Crystal & Space group & Theory & Na$_2$HOBr–Na$_2$HOCl mixing energy (P21/m endmembers as reference) [meV per atom] \\
\hline
monoclinic BrClH$_2$Na$_4$O$_2$ & Pm & LDA & 3.286 \\